First-principles data

crystal	space group	case	method	theoretical min. direct gap [eV]
(010) monoclinic Be₂MgS₃ surface	Cc	16.4 Å film	WC	3.338
orthorhombic Mg₂O₃Zn	Cmc2₁	-	revTPSS	2.549
(100) tetragonal ordered CuIn₀.₅Al₀.₅Te₂ surface	I-4	9.1 Å film	PBEsol+D3(BJ)	1.059
monoclinic AlBN₂	Pc	-	HISS	5.237